Computed values

Formula, Symmetry, System, Theory, Remark, Result, experiment
Pt3Ba2, Cmce, "(1 1 0) facet, slab thickness = 7.3 Å", AM05, -, density of states within about 0.2 eV of the Fermi level 0.496 states/eV per atom, -
Pd3NiRh8Ti4, I4/mmm, -, PET-OMat-S (machine-learned potential), -, formation energy -0.59 eV per atom, -
V4ZnC2S, P-6m2, "(11-20) surface, 4.5 Å film", LDA, -, work function 4.82 eV, -
ScVO3, R3c, -, PET-OMat-S (machine-learned potential), -, volume 11.3 Å³ per atom, -
Al2Ni6Y3, Im-3m, "tin on the aluminum site (Sn_Al), 1 of 8 replaced", GAM, -, density of states within about 0.4 eV of the Fermi level 0.704 states/eV per atom, -
PbIn2CaBr6, R3, -, TPSS, -, formation energy -1.22 eV per atom, -
Ag3RbTe2, C2/m, "(1 1 0) facet, slab thickness = 8.7 Å", rev-vdW-DF2, doubtful: it includes the strain energy of another functional's geometry, surface energy 0.37 J/m², -
LaRhNiSnAs, P4/nmm, -, PBEsol, -, density of states within about 0.2 eV of the Fermi level 0.623 states/eV per atom, -
Ti3LiO6, R3, "neutral vacancy on the titanium sublattice (V_Ti) (site 1 of 3), supercell of 40 atoms", r2SCAN, -, mean outward shift of the defect site's first shell of neighbours 0.169 Å; largest shift of a host atom 0.289 Å, -
AlCr4, I4/m, -, PET-OMat-S (machine-learned potential), -, volume 12.0 Å³ per atom, -
W2VCN2, P-6m2, "(11-20) facet, slab thickness = 7.1 Å", PBEsol, -, work function 4.70 eV, -
tin ditelluride (SnTe2), Pa-3, "iodine on the tellurium site (I_Te), 1 of 16 replaced", r2SCAN, -, substitution energy -0.69 eV, -
RhBiF6, R-3, "ruthenium on the rhodium site (Ru_Rh), 1 of 4 replaced", r2SCAN, -, calculated widest gap near the Fermi level 0.692 eV; calculated gap between filled and empty levels 0.692 eV, -
PdPt4Te, Cm, -, PET-OMat-S (machine-learned potential), -, volume 16.9 Å³ per atom, -
RhMgSi2, Cmcm, -, HSE12s, -, calculated band gap 0.00 eV, -
Sn5Te6, C2/m, "(1 1 0) facet, slab thickness = 18.6 Å", r2SCAN, -, surface energy 0.19 J/m², -
W2Ta2SSe7, Pm, "neutral vacancy on the selenium sublattice (V_Se) (site 7 of 7), pure-element reservoirs, 24-atom supercell", rVV10, -, formation energy 3.05 eV, -
Nb2CrFe3, P63/mmc, "Hf substituting for Nb, 1 in 12", WC, doubtful, density of states within about 0.4 eV of the Fermi level 1.330 states/eV per atom; spin polarisation near the Fermi level -8.51 %; net spin moment of the cell 21.46 μB; largest spin moment on one atom 1.572 μB, -
Co3Si, P63/mmc, "Cd substituting for Co, 1 in 18", vdW-DF3-opt2, -, density of states within about 0.4 eV of the Fermi level 1.288 states/eV per atom, -
Pd6MnHf, P4/mmm, "lithium on the palladium site (Li_Pd) (next to 4 Hf and 8 Pd), 1 of 24 replaced", MACE-MPA-0 (machine-learned potential), -, substitution energy 0.54 eV, -
antimony trisulfide (Sb2S3), P-1, "silicon on the antimony site (Si_Sb) (site 3 of 4), 1 of 16 replaced", rVV10, -, calculated widest gap near the Fermi level 0.665 eV; calculated gap between filled and empty levels 0.665 eV, undoped Sb2S3 (Pnma): band gap = 1.68 eV
La6GeSe5, C2/m, -, PBEsol, -, lowest optical phonon at the zone centre (negative if imaginary) 73.29 cm⁻¹, -
RuAsP, P2/m, "neutral antisite ruthenium on the arsenic sublattice (Ru_As), pure-element reservoirs, 24-atom supercell", MACE-MPA-0+D3(BJ) (machine-learned potential), -, formation energy 2.90 eV, -
Zr5HfP6, C2/m, "tungsten on the zirconium site (W_Zr) (site 3 of 3), 1 of 15 replaced", r2SCAN+SOC, doubtful: it includes the strain energy of another functional's geometry, substitution energy 3.92 eV, -
RhHf2, Fd-3m, -, HSE12s, -, density of states within about 0.4 eV of the Fermi level 0.674 states/eV per atom, -
Cd4S3Se, Pmn21, -, mBJ, -, calculated widest gap near the Fermi level 2.475 eV; calculated gap between filled and empty levels 2.475 eV, -
LaIrCoSi2, I-4m2, "Mn substituting for Co, 1 in 5", HSE06, doubtful: it includes the strain energy of another functional's geometry, substitution energy 1.74 eV, -
Ti4HfN4, I4/m, "(0 0 1) facet, slab thickness = 8.4 Å", rev-vdW-DF2, doubtful: it includes the strain energy of another functional's geometry, surface energy 1.79 J/m², -
Cu10RhIn, Cm, -, PET-OMAD-S (machine-learned potential), -, bulk modulus 151 GPa, -
SnGa4Pd3Ba2, C222, "neutral vacancy on the gallium sublattice (V_Ga) (site 1 of 3), supercell of 30 atoms", r2SCAN, -, mean outward shift of the defect site's first shell of neighbours 0.107 Å; largest shift of a host atom 0.186 Å, -
Cd3SeTe2, Cc, "(010) surface, 13.5 Å film", SOGGA, doubtful: it includes the strain energy of another functional's geometry, surface energy 0.30 J/m², -
Hf4TeSe3, C2, -, PET-OMat-S (machine-learned potential), -, bulk modulus 125 GPa, -